{"compound": "CaRuIrP2", "space_group": "No. 154", "method": "r²SCAN", "worst-axis ρ0λ [×10⁻¹⁶ Ω m²]": 65.0}
{"compound": "Mo2Fe3Co", "space_group": "No. 194", "method": "r²SCAN", "worst-axis ρ0λ [×10⁻¹⁶ Ω m²]": 15.5, "spin polarization of the current [%]": 24}